Formula & Symmetry & measured & Functional & Remark & Result \\
\hline
trigonal MgBr$_{2}$(0001)/orthorhombic ScAlN$_{2}$(010) [wurtzite (10-10)] stack & - & - & r2SCAN+rVV10 with HSE06 band edges & - & valence band offset of the film with respect to the substrate -3.91 eV; conduction band offset of the film with respect to the substrate -2.66 eV \\
zinc-blende BeTe(110)/tetragonal Ga$_{2}$AsP(100) [zincblende (110)] & - & - & r2SCAN+rVV10 & - & work of separation (WoS) 1.60 J/m^2; minimum interfacial distance 2.14 angstrom; interfacial dipole -0.144 eV \\
cubic RbCaF$_{3}$(100)/tetragonal SnO(001) stack & - & - & r2SCAN+rVV10 with HSE06 band edges & - & valence band offset of the film with respect to the substrate -4.53 eV; conduction band offset of the film with respect to the substrate 3.94 eV \\
rutile IrO$_{2}$(100)/rhombohedral CaPtF$_{6}$(12$\bar{3}$2) contact & - & - & r2SCAN+rVV10 with HSE06 band edges & this method failed a lab check: a barrier's change between two metals on one substrate & barrier height Φ$_{Bn}$ 1.19 eV; barrier height Φ$_{Bp}$ 3.46 eV \\
WC/BeTe(110) & - & - & DFT (r2SCAN) & - & areal energy density of the interface 2.57 J/m^2 \\
Cmc21 Ge2ON2(110) on 4H SiC(11-20) & - & - & r2SCAN+rVV10 & - & work of separation (WoS) 3.44 J/m^2; minimum interfacial distance 1.79 angstrom; interfacial dipole -0.871 eV \\
bcc Ta(110)/orthorhombic Pd$_{3}$S(001) & - & - & r2SCAN+rVV10 & - & work of separation (WoS) 4.21 J/m^2; minimum interfacial distance 2.56 angstrom; Φ(film) − Φ(substrate) 0.670 eV \\
fcc Au(111)/cubic La$_{2}$Hf$_{2}$O$_{7}$(110) contact & - & - & r2SCAN+rVV10 with HSE06 band edges & this method failed a lab check: a barrier's change between two metals on one substrate & barrier height Φ$_{Bn}$ 3.10 eV; barrier height Φ$_{Bp}$ 2.81 eV \\
hexagonal NbN(10$\bar{1}$2)/orthorhombic SrSnO$_{3}$(010), coincidence cell 2 & - & - & r2SCAN+rVV10 & this method failed a lab check: work of separation & work of separation (WoS) 3.59 J/m^2 \\
cubic Si(110)/tetragonal Ga$_{2}$AsP(100) [zincblende (110)] & - & - & r2SCAN+rVV10 & - & work of separation (WoS) 2.68 J/m^2; minimum interfacial distance 2.29 angstrom; interfacial dipole 0.183 eV \\
ZnIn$_{2}$SnP$_{4}$ & I$\bar{4}$2m, #121 & - & DFT (r2SCAN) & - & net magnetic moment μ 0.00 μB per atom \\
CsK2YNb2O8 & P-3 & - & DFT (r2SCAN) & - & volume 18.4 A^3/atom \\
HfRuRh2In2 & P4mm & - & DFT (r2SCAN) & - & net magnetic moment μ 0.00 μB per atom \\
TiTa$_{2}$GeCN & P6$_{3}$mc, #186 & - & DFT (r2SCAN) & - & G-modulus 115 GPa; modulus of elasticity 296 GPa \\
Fm-3m PbS(100) on Pnma SrH2(011) & - & - & r2SCAN+rVV10 with HSE06 band edges & - & valence band offset of the film with respect to the substrate 1.84 eV; conduction band offset of the film with respect to the substrate -1.92 eV \\
beta-ZrSi & - & ZrSi (FeB type, Pnma): formation enthalpy -0.802 eV/atom (298 K) & DFT (PBEsol) & - & ΔH$_{f}$ -1.03 eV/atom \\
Pnnm PtGe2(101) on Fm-3m MgO(100), fit 2 & - & - & r2SCAN+rVV10 & this method failed a lab check: work of separation & work of separation (WoS) 0.727 J/m^2 \\
RuAl(110)/AlF$_{3}$(01$\bar{1}$2) interface & - & - & r2SCAN+rVV10 with HSE06 band edges & - & barrier height Φ$_{Bn}$ 2.01 eV \\
LaSc0.25Y0.75O3/BiSc0.25In0.75O3 on BiSc0.25In0.75O3(001) & - & - & a dielectric-dependent hybrid with spin–orbit coupling & - & valence band offset of the first layer with respect to the second layer -0.747 eV; theoretical energy gap of the first layer 6.73 eV; theoretical energy gap of the second layer 3.59 eV \\
cubic RbCaF$_{3}$(110)/trigonal B$_{2}$O$_{3}$(01$\bar{1}$1), coincidence cell 3 & - & - & r2SCAN+rVV10 & - & work of separation (WoS) 0.832 J/m^2; minimum interfacial distance 1.46 angstrom; interfacial dipole -1.52 eV \\
Ga0.75In0.25As/Al0.5In0.5P interface on a (001) Al0.5In0.5P substrate & - & - & HSE06 with spin–orbit coupling & - & conduction band offset of the second layer with respect to the first layer 0.404 eV; valence band offset of the first layer with respect to the second layer 0.853 eV; theoretical energy gap of the first layer 0.934 eV; theoretical energy gap of the second layer 2.19 eV \\
trigonal TiTe$_{2}$(0001)/cubic CsH(100) & - & - & r2SCAN+rVV10 & - & minimum interfacial distance 3.90 angstrom; interfacial dipole 1.79 eV \\
YBiHf2O8 & P-1 & - & DFT (r2SCAN) & - & clamped-ion permittivity ε$_{∞}$ computed with the r2SCAN functional 4.89 \\
TaN(10$\bar{1}$0) (P$\bar{6}$m2)/cubic AlAs(110) & - & - & r2SCAN+rVV10 & - & minimum interfacial distance 1.93 angstrom; interfacial dipole 0.705 eV \\